Simulation summary

When a Si dangling bond (backed by three N) with B in place of the Si near the interface of SiO2 on Si3N4 (6.8 Å into the amorphous Si3N4 from interface 1) is calculated with TASK (remark: one site in one model; a metastable level in HSE06; the same calculation in HSE06 missed its lab check), the (0/-1) charge transition level above the a-Si₃N₄ VBM is 3.15 eV and the (-1/-2) charge transition level above the a-Si₃N₄ VBM is 2.04 eV.